Computed values

crystal  case  theory  remark  result
α-cristobalite SiO2(101) with 4.9 Si-CH3 per nm²  etch step (*O)3Si(CH3) + HF(g) + H2O(g) → (*O)3SiF + CH4(g) + H2O(g) (HF replacing CH3, with H2O as the proton's relay), 1.63 nm² cell  RPBE//r2SCAN+rVV10  r2SCAN+rVV10 missed its lab check on barriers  activation energy from the adsorbed state 2.42 eV; barrier height relative to the separated reactants 2.05 eV; reverse activation energy relative to the adsorbed products 3.58 eV
Si(110), with one H on each top Si atom  etch step (*Si)(*SiH)2Si• + CH3F(g) → (*Si)(*SiH)2SiF + CH3(g) (the dangling bond taking F from CH3F), 1.25 nm² cell  HSE06-D3(BJ)//r2SCAN+rVV10  this method missed its lab check on barriers; semilocal DFT tends to lower or remove radicals' barriers  activation energy from the adsorbed state 1.00 eV; barrier height relative to the separated reactants 0.83 eV; reverse activation energy relative to the adsorbed products 1.75 eV; overall energy barrier (largest increase from any state to a subsequent one, including desorption) 1.00 eV
borophosphosilicate glass with three B and two P to 14 Si (modelled as Si28B6P4O75)  reaction B-O + CH3OH → B-OCH3 + H-O of one molecule with one B-O bond, mean over 3 typical bonds  r2SCAN+rVV10  barely checked against measurements; the glass is a bond-switching model; probably about 0.2 eV too low, to judge by coupled cluster on molecules; at some sites the attacked bond doesn't fully break; at some sites it includes the molecule's move from another atom, where it may react more easily  activation energy relative to the molecule's lowest-energy state next to the bond 1.62 eV
Ge(100)-2×1 with the dangling bond of every dimer atom saturated by one H  etch step Br2(g) → Br (held as an anion, near the surface but with no covalent bond to it) + Br (on a further Ge and a further Ge), with the surface's Ge-Ge parted (the first reaction of Br2 near the Ge-Ge back bond of (*Ge)2GeBr2; once the site has reacted with 1 HBr), lateral cell size: 1.28 nm²  r2SCAN+rVV10  this method missed its lab check on barriers; another bond may react more easily  activation energy from the adsorbed state 0.41 eV; barrier height relative to the separated reactants -0.06 eV; reverse activation barrier 0.70 eV; overall energy barrier (largest rise from any state to a later one) 0.41 eV